Simulation summary

* α-cristobalite SiO2(101) with 4.9 single silanols per nm², F atom (in C2F4; bonded to C; one of 4 alike) of reacted C2F4 (turned into C2HF4O (with OH from the slab, on Si)), coverage 0.61 per nm²: r2SCAN+rVV10 (remark: other products may be lower) F–C bond length 1.37 Å, vertical position with respect to the top non-H surface atom prior to adsorption 0.6 Å
* (2×2) phase of fcc-site O on Ir(111) at 1/4 ML coverage, F atom (bonded to C; one of 2 alike) of intact adsorbed CF2, coverage 0.98 per nm²: r2SCAN+rVV10 (remark: at best metastable, as a reacted form is lower) F–C bond length 1.31 Å, vertical position with respect to the top non-H surface atom prior to adsorption 1.6 Å
* Si(100)-(2×1), with one H on each dimer atom, F atom (in CHF2; bonded to C; one of 2 alike) of reacted CF2 (turned into CHF2 (with H from the slab, on Si)), coverage 0.85 per nm²: r2SCAN+rVV10 (remark: other products may be lower) F–C bond length 1.38 Å, vertical position with respect to the top non-H surface atom prior to adsorption 2.4 Å
* bare MgO(100), F atom (bonded to C, and to Mg of the surface; one of 2 alike) of intact adsorbed CF2, coverage 0.71 per nm²: r2SCAN+rVV10 (remark: at best metastable, as a reacted form is lower) F–C bond length 1.45 Å, F(adsorbate)-Mg(surface) bond distance 2.22 Å, vertical position with respect to the top non-H surface atom prior to adsorption 2.0 Å